- Zn2Te3O8 in C2/c: PBE0 theoretical least direct gap 5.57 eV